Within transition-state theory on r²SCAN+rVV10 (no better than guessing on published processes), the initial uptake of pentakis(dimethylamido)tantalum after the inhibitor bis(dimethylamino)dimethylsilane (100 Pa; a full layer wherever it stays) on clean Ru(0001) compared with amorphous SiO2 with an OH density of 4.1 nm⁻² (precursor pressure at the surface 10 Pa) (remark: this method missed its lab check on sticking probabilities; first steps on ideal surfaces, not a film's selectivity; one patch of a glass that a learned potential made; the slab has a lower form; this approach missed its lab check on selectivity; uptake on Ru(0001) may be too high; uptake on SiO2 may be too high) is found to have a decadic logarithm of the uptake rate ratio r(Ru(0001))/r(SiO2) at 150 °C of -5.5, a decadic logarithm of the uptake rate ratio r(Ru(0001))/r(SiO2) at 250 °C of -4.5 and a decadic logarithm of the uptake rate ratio r(Ru(0001))/r(SiO2) at 350 °C of -3.8.